Computed values

* interstitial H in amorphous Sn-Zn oxide (Sn:Zn = 1:1), charge -1, as a hydroxyl whose O is bonded to Sn at 2.09 Å, Zn at 2.10 Å, with the next O 2.63 Å from H: r²SCAN (remark: a learned potential made the glass; this method's wavenumbers just missed their lab check) harmonic ν(O-H) 3377 1/cm, O–H bond distance 0.979 Å, q_Bader(H) 0.51 e
* interstitial H in amorphous In-W-Zn oxide (In:W:Zn = 3:1:2), charge +1, as a hydroxyl whose O is bonded to In at 2.21 Å, W at 2.23 Å, In at 2.25 Å, with the next O 2.29 Å from H: r²SCAN (remark: a learned potential made the glass; this method's wavenumbers just missed their lab check) harmonic ν(O-H) 3707 1/cm, O–H bond distance 0.967 Å, q_Bader(H) 0.59 e
* interstitial hydrogen in amorphous aluminum tin zinc oxide (Al:Sn:Zn = 1:2:4), charge -1, H bonded to an O whose Zn neighbours lie at 1.92 and 1.94 Å, next O at 1.88 Å from the H: r²SCAN (remark: a learned potential made the glass; this method's wavenumbers just missed their lab check) harmonic ν(O-H) 3480 1/cm, O–H bond distance 0.978 Å, q_Bader(H) 0.59 e
* amorphous indium lanthanum oxide (In:La = 5:1 in atomic ratio) with interstitial hydrogen, charge state +1, hydroxyl group, O–In bonds 2.08 and 2.55 Å, O–La bond 2.50 Å, nearest H···O contact 1.96 Å: r²SCAN (remark: a learned potential made the glass; this method's wavenumbers just missed their lab check) harmonic ν(O-H) 3431 1/cm, O–H bond distance 0.980 Å, q_Bader(H) 0.58 e
* amorphous indium tin oxide (In:Sn = 1:1 in atomic ratio) with interstitial hydrogen, charge -1, H bonded to an O whose Sn neighbours lie at 2.05 and 2.14 Å, next O at 2.44 Å from the H: r²SCAN (remark: a learned potential made the glass; this method's wavenumbers just missed their lab check) harmonic ν(O-H) 3313 1/cm, O–H bond distance 0.982 Å, q_Bader(H) 0.53 e
* interstitial H in a-InGaZnO4 cooled at a rate of 3 K ps⁻¹, charge +1, H bonded to an O whose Zn neighbours lie at 1.90, 1.95, 2.03 Å, next O at 1.5 Å from the H: r²SCAN (remark: a learned potential made the glass; this method's wavenumbers just missed their lab check) harmonic ν(O-H) 2428 1/cm, O–H bond distance 1.032 Å, q_Bader(H) 0.63 e
* interstitial hydrogen in amorphous indium silicon zinc oxide (In:Si:Zn = 3:1:2), hydroxyl form, q = +1, O bound to Zn/In at 2.01/2.20 Å, next-closest O to H 1.73 Å away: r²SCAN (remark: a learned potential made the glass; this method's wavenumbers just missed their lab check) harmonic ν(O-H) 3295 1/cm, O–H bond distance 0.985 Å, q_Bader(H) 0.59 e
* interstitial H in amorphous In-Hf oxide (In:Hf = 5:1), charge -1, as a hydroxyl whose O is bonded to Hf at 2.25 Å, In at 2.40 Å, with the next O 2.03 Å from H: r²SCAN (remark: a learned potential made the glass; this method's wavenumbers just missed their lab check) harmonic ν(O-H) 3527 1/cm, O–H bond distance 0.977 Å, q_Bader(H) 0.58 e
* interstitial H in amorphous Sn-Zn oxide (Sn:Zn = 1:2), charge -1, as a hydroxyl whose O is bonded to Zn at 1.92 Å, Zn at 2.06 Å, Zn at 2.08 Å, with the next O 1.47 Å from H: r²SCAN (remark: a learned potential made the glass; this method's wavenumbers just missed their lab check) harmonic ν(O-H) 2837 1/cm, O–H bond distance 1.007 Å, q_Bader(H) 0.65 e
* amorphous gallium zinc oxide (Ga:Zn = 1:1 in atomic ratio) with interstitial hydrogen, charge +1, H bonded to an O whose Zn neighbours lie at 1.94, 2.08, 2.20 Å, next O at 2.42 Å from the H: r²SCAN (remark: a learned potential made the glass; this method's wavenumbers just missed their lab check) harmonic ν(O-H) 3688 1/cm, O–H bond distance 0.968 Å, q_Bader(H) 0.57 e
* amorphous indium antimony oxide (In:Sb = 5:1 in atomic ratio) with interstitial hydrogen, charge +1, H bonded to an O whose In neighbours lie at 2.18, 2.19, 2.40 Å, next O at 1.57 Å from the H: r²SCAN (remark: a learned potential made the glass; this method's wavenumbers just missed their lab check) harmonic ν(O-H) 2841 1/cm, O–H bond distance 1.009 Å, q_Bader(H) 0.62 e
* amorphous indium tungsten oxide (In:W = 14:1 in atomic ratio) with interstitial hydrogen, charge -1, H bonded to an O whose In neighbours lie at 2.18 and 2.27 Å, next O at 1.79 Å from the H: r²SCAN (remark: a learned potential made the glass; this method's wavenumbers just missed their lab check) harmonic ν(O-H) 3237 1/cm, O–H bond distance 0.989 Å, q_Bader(H) 0.60 e